Calculated properties

manganese vanadium selenide MnV4Se8 [F-43m], evaluated at temperature T = 300 K; DFT-r2SCAN; median free path (heat carriers): 140 nm; median speed (heat carriers): 2.3 km/s; median lifetime (heat carriers): 48 ps